Simulation summary

Calculations on MgCdPt4Ga2 (space group Cmmm) with GGA-PBEsol (remark: doubtful: the cell and its end members may not have kept one structure) yield a mixing enthalpy with respect to I4/mmm MgPt2Ga and I4/mmm CdPt2Ga of 3.770 meV/atom.